compound & space group & method & splitting of the top two valence bands [eV] \\
\hline
Li$_2$BeSiS$_4$ & I-4 & DFT-r2SCAN & 0.21 \\